First-principles data

Ir(CH2CHCH2)3 adsorbed on the Ir(211) surface precovered with 7.7 × 10^14 CO/cm², in-plane cell area 1.82 nm² / rev-vdW-DF2 / shortest bond between an Ir atom of the adsorbate and an Ir atom of the surface 2.65 Å / closest C(ads)–Ir(surf) contact 2.09 Å / longest C-C bond length in the adsorbate 1.48 Å / longest iridium-carbon bond length in the adsorbate 2.28 Å